DFT results

## Na3ScBr6 [P-31c]
r2SCAN with spin–orbit coupling results
band gap Eg including spin-orbit coupling (r2SCAN): 3.65 eV

## Cs4Cd2PbSn [Amm2]
r2SCAN shifted to the HSE06 gap results
refractive index along the a axis at 589 nm: 3.99
nb(589 nm): 2.70
c-axis refractive index at 589 nm: 4.74

## CsSrSmBr6 [P-31c]
r2SCAN+rVV10 shifted to the HSE06 gap results
remark: 4f levels left out
photon energy hν at the 1 per micron onset of direct absorption: 5.81 eV
calculated absorption edge offset above Eg: 0.02 eV
photon energy hν at the 10 per micron onset of direct absorption: 5.85 eV
α_dir(589 nm): 0.00 per μm
ideal solar conversion efficiency of a 0.5 micron thick PV cell without phonon-assisted absorption: 0.0 %

## K(NH3)2I [C2/c]
r2SCAN+rVV10 results
calculated lowest direct bandgap including spin-orbit interaction: 3.98 eV

## Y2Co4Ge3P [P4mm]
r²SCAN results
ρλ along the worst axis: 19.3 ×10⁻¹⁶ Ω m²
spin polarization of the current: 14 %

## Pu2VCl8 [C2/m]
r2SCAN+U+rVV10 results
avg. Bader charge (Pu): 2.03 e
avg. Bader charge (V): 1.45 e
avg. Bader charge (Cl): -0.69 e

## RbHgGa2I8 [P-3]
HSE06 results
calculated Eg^dir: 0.72 eV
calculated band-gap energy (incl. SOC): 0.50 eV

## CaNi2H6 [P6/mmm]
r²SCAN results
average volume per atom: 7.9 Å3/atom

## Sc3NiRh [P2_1/m]
r²SCAN results
spectral position of the reflectivity minimum: 410 nm
dip reflectivity R_dip: 44 %

## CrNi6Au [P4/mmm]
r²SCAN results
remark: metallic, and in good metals electrons carry most of the heat
Pugh's ratio B/G: 2.14
longitudinal speed of sound: 5.36 km s⁻¹
sound velocity vT (shear mode): 2.87 km s⁻¹
mean sound speed: 3.21 km s⁻¹
Debye temperature: 422 K
minimum lattice thermal conductivity κ_min: 1.2 W/(m K)

## Sc3MgCo2 [P4/mmm]
r²SCAN results
shear modulus G: 50.8 GPa
Young modulus: 123 GPa
Poisson's coefficient ν: 0.21
crystallographic density Dx: 4.17 g cm⁻³
B: 71.0 GPa
universal anisotropy factor AU: 0.34

## CaRhPdGe2 [I-4m2]
r²SCAN results
main component Vzz of the EFG tensor at Pd: 1.87 ×10²¹ V/m²
ηQ(Pd): 0.00
magnitude of CQ(Pd): 29.8 MHz
position of the highest-frequency peak in the palladium NQR spectrum: 8.94 MHz
main component Vzz of the EFG tensor at Ge: -3.76 ×10²¹ V/m²
ηQ(Ge): 0.85

## In8Sn [I4/mmm]
r²SCAN results
electronic DOS at the Fermi energy: 0.38 per eV per atom

## La2Ni5Ir5 [Pmmm]
r²SCAN results
interband ε2 at 0.5 eV: 102
interband ε2 at 0.75 eV: 69
interband ε2 at 1 eV: 54
interband ε2 at 1.25 eV: 50
interband ε2 at 1.5 eV: 37
interband ε2 at 2 eV: 29

## HfTiCN [R3m]
r²SCAN results
average volume per atom: 11.0 Å3/atom

## Nb4Ru4Ir5 [I4/m]
r²SCAN results
total DOS at the Fermi energy calculated with SOC: 0.55 per eV per atom
cohesive energy Ec including the spin-orbit interaction: 6.71 eV atom⁻¹

## Ce2NiB10 [Pbam]
r²SCAN results
volume magnetization μ0M: 0.12 T
spin polarisation at the Fermi level: 55 %

## YbRh3B2 [P6/mmm]
r²SCAN results
magnitude of the Yb spin magnetic moment with spin-orbit coupling: 0.21 μ_B

## Y5Bi4Sb [Immm]
r2SCAN+rVV10 results
C11: 109 GPa
C12: 17.8 GPa
C13: 57.2 GPa
C22: 150 GPa
C23: 17.8 GPa
C33: 109 GPa

## BaMg3Zn2 [C2/m]
r²SCAN results
ρλ along the worst axis: 36.2 ×10⁻¹⁶ Ω m²

## Mg4Ag2In5 [P2/m]
r²SCAN results
remark: metallic, and in good metals electrons carry most of the heat
Pugh's ratio B/G: 2.33
longitudinal speed of sound: 3.71 km s⁻¹
sound velocity vT (shear mode): 1.94 km s⁻¹
mean sound speed: 2.17 km s⁻¹
Debye temperature: 231 K
minimum lattice thermal conductivity κ_min: 0.54 W/(m K)

## MnRh2Cu [P4/mmm]
r²SCAN results
main component Vzz of the EFG tensor at Mn: -0.61 ×10²¹ V/m²
ηQ(Mn): 0.00
magnitude of CQ(Mn): 4.87 MHz
position of the highest-frequency peak in the manganese NQR spectrum: 1.46 MHz
main component Vzz of the EFG tensor at Rh: -2.36 ×10²¹ V/m²
ηQ(Rh): 0.24

## Pd2SnSi [P2_1/m]
r²SCAN results
bare conduction-electron plasma energy Ep: 5.45 eV
minimum unscreened plasma energy over polarizations: 5.00 eV
lowest bulk plasmon energy: 16.67 eV
plasmonic quality factor −ε1/ε2 at 633 nm: 0.16
total solar absorptance of an opaque surface: 39 %
fraction of daylight transmitted by a 10-nm-thick film: 24 %

## LaSbTe [P4/nmm]
r2SCAN+rVV10 results
crystallographic density Dx: 6.92 g cm⁻³